DFT results

Task: estimate the r2SCAN result for interstitial hydrogen in amorphous indium gallium oxide (In:Ga = 1:5) (charge state -1, H forms a hydroxyl on an O with two Ga neighbours (1.88, 1.95 Å), nearest other O 1.58 Å from H) (remark: a learned potential made the glass; this method's wavenumbers just missed their lab check).
Answer: harmonic O-H stretch wavenumber 2928 cm-1, O-H bond length 1.004 Å and Bader charge of H 0.62 e

Task: estimate the r2SCAN result for Sn substituting for Ru (Sn_Ru) in RuAl (ruthenium aluminide) (Pm-3m) (remark: not checked against measurements; may not be converged with the cell's size).
Answer: solution energy (against bulk Sn and bulk Ru) 1.03 eV

Q: What does PBE0-D3(BJ)//ωB97X-D3(BJ) give for the gas-phase dissociative electron attachment e⁻ + BCl2(NHtBu) → BCl2⁻ + NHtBu (remark: not checked against measurements)?
A: The thermochemical threshold energy at 0 K is 4.24 eV.

Task: estimate the HSE06 result for Cd on Sn's site in rutile SnO2 (P42/mnm) (with the pure elements as reservoirs) (remark: not checked against measurements).
Answer: formation energy with Fermi level in mid gap 5.99 eV, most stable charge with Fermi level in mid gap -2 e, formation energy with Fermi level at valence band top (charge 0) 6.63 eV, formation energy with Fermi level at valence band top (charge -1) 7.56 eV and formation energy with Fermi level at valence band top (charge -2) 8.85 eV